Simulation summary

the gas-phase reaction GaMe2(iPr-amd) → GaMe2 + iPr-amd (iPr-amd: N,N'-diisopropylacetamidinato) was studied in ωB97M-V//PBE0-D3(BJ) (remark: not checked against measurements), where its bond strength as the dissociation enthalpy at T = 298 K equals 414.1 kJ mol⁻¹, its ΔG (298 K, 1 bar) equals 355 kJ mol⁻¹, its ΔG (500 K, 1 bar) equals 313 kJ mol⁻¹ and its ΔG (700 K, 1 bar) equals 271 kJ mol⁻¹.
the electron-induced heterolytic cleavage InH2Cl → InHCl⁺ + H⁻ in the gas phase was studied in CCSD(T)//ωB97X-D3(BJ) (remark: not checked against measurements), where its thermodynamic threshold energy at 0 K equals 9.60 eV.
Within PBE0-D3(BJ)//ωB97X-D3(BJ), the gas-phase dissociative ionization e⁻ + Ni(acac) → Ni + acac⁺ (rearranged) + 2 e⁻ (acac: acetylacetonato) (remark: not checked against measurements) is found to have a thermodynamic threshold energy at 0 K of 12.27 eV.
The reaction Si-N + NH3 → Si-NH2 + H-N of one molecule with one Si-N bond in amorphous Si44N62H26 (a model of SiN:H at 20 at.% H concentration) (at one 1.71 Å bond picked as typical, with the attacked Si bonded to 4 N, and the leaving N to 3 Si at angles of 111° and 131° to the bond) was studied in r²SCAN+rVV10 (remark: this method missed its lab check on reaction energies; the glass is a bond-switching model; other bonds change too; the attacked bond doesn't fully break), where its ΔG_rxn (25 °C, each gas at 1 bar) equals 2.91 eV, its ΔG_rxn (400 °C, each gas at 1 bar) equals 3.60 eV and its ΔG_rxn (900 °C, each gas at 1 bar) equals 4.48 eV.
Magnesium replacing indium (Mg_In) in GaInZnO4 in R3m (ordered model, charge -1, no free-carrier scattering, 1e20 defects/cm³) was studied in r²SCAN + T-matrix and Boltzmann transport (remark: this method missed its lab check on dopants that give free carriers; the real, disordered material conducts heat much less well), where its average phonon-defect scattering rate at 0.5 THz due to the mass difference only equals 0.0093 ns⁻¹, its average phonon-defect scattering rate at 1 THz due to the mass difference only equals 0.13 ns⁻¹, its average phonon-defect scattering rate at 1.5 THz due to the mass difference only equals 0.67 ns⁻¹, its average phonon-defect scattering rate at 2 THz due to the mass difference only equals 1.5 ns⁻¹, its average phonon-defect scattering rate at 3 THz due to the mass difference only equals 12 ns⁻¹ and its average phonon-defect scattering rate at 4 THz due to the mass difference only equals 26 ns⁻¹.
a Mg adatom on Mo(110) was studied in r²SCAN+rVV10 (remark: this method missed its lab check on metal adatoms), where its atomic adsorption energy with respect to the isolated atom (negative means binding) equals -2.307 eV.
the reaction Ni(iPr-dad)* → Ni* + iPr-dad* on Ni-terminated δ-Ni2Si(100) (axes b < a < c) (iPr-dad: 1,4-diisopropyl-1,4-diazabutadiene) was studied in harmonic transition-state theory on rev-vdW-DF2 (remark: this method missed its lab check on barriers; an earlier saddle may be higher), where its log10 of the forward rate constant in s⁻¹ at 200 °C equals 7.6, its log10 of the forward rate constant in s⁻¹ at 300 °C equals 8.6, its log10 of the forward rate constant in s⁻¹ at 400 °C equals 9.3 and its 300 °C reverse rate constant per site at unit coverages, log10(k/s⁻¹) equals 9.8.
Within optB88-vdW//rev-vdW-DF2, Cu(acac)2 adsorbed on Al-terminated θ-CuAl2(001) precovered with 5.5 C2H5 per nm² (1.83 nm² cell, acac: acetylacetonate) (remark: a rough estimate, and no saddle) is found to have an energy barrier for the molecule to penetrate the adlayer, relative to the gas phase of 0.22 eV.